Calculated properties

## magnesium atom replacing ruthenium at the Σ3 [1-10](111) symmetric tilt grain boundary in RuAl of CsCl type, solute coverage of one atom per 0.62 nm²
RPBE results
remark: not checked against measurements
ΔE_seg for the lowest-energy segregation site, bulk RuAl substitutional reference (negative = attractive): -0.12 eV